Simulation summary

r2SCAN predicts that orthorhombic HfTaCo (space group Fmmm) has a bulk modulus B_0 of 186 GPa.

r2SCAN shifted to the HSE06 gap gives orthorhombic Na2HgS2 (space group Pbca) a refractive index n along [100] at λ = 589 nm of 1.98, an index of refraction for b-polarized light (589 nm) of 2.14 and a refractive index for 589 nm light polarised parallel to the c-axis of 2.41.